Task: estimate the HSE06@PBE result for rock-salt NaF (space group Fm-3m) (+0.8% biaxial strain in the (001) plane).
Answer: computed smallest direct gap 8.430 eV
In the lab, unstrained NaF (NaCl structure, Fm-3m) shows a band gap of 11.6 eV.